Simulation summary

RhIr2 (P4/mmm) by DFT-r2SCAN → Im ε_inter at ħω = 0.5 eV 109, Im ε_inter at ħω = 0.75 eV 70, Im ε_inter at ħω = 1 eV 50, Im ε_inter at ħω = 1.25 eV 42, Im ε_inter at ħω = 1.5 eV 41, Im ε_inter at ħω = 2 eV 38
Ti8Ga4CN3 (P-3m1) by DFT-r2SCAN → Im ε_inter at ħω = 3 eV 13, Im ε_inter at ħω = 5 eV 14
Ti10GaSb6 (P-31m, No. 162) by DFT-r2SCAN → Im ε_inter at ħω = 0.5 eV 64, Im ε_inter at ħω = 0.75 eV 49, Im ε_inter at ħω = 1 eV 38, Im ε_inter at ħω = 1.25 eV 29, Im ε_inter at ħω = 1.5 eV 22, Im ε_inter at ħω = 2 eV 16
NiPt3Si4 (P21/m, No. 11) by DFT-r2SCAN → Im ε_inter at ħω = 3 eV 16, Im ε_inter at ħω = 5 eV 12